DFT results

Calculations on a film, in (111) orientation, of ZnLi (thickness ~14 Å, Cu replacing the outermost Li atoms) with PBE (remark: doubtful) yield a density of states within about 0.2 eV of the Fermi level of 0.328 states/eV per atom.
With PBEsol, we obtain for the (110) surface of WGeSi in I4mm (9.2 Å film) (remark: doubtful) a density of states within about 0.2 eV of the Fermi level of 0.565 states/eV per atom.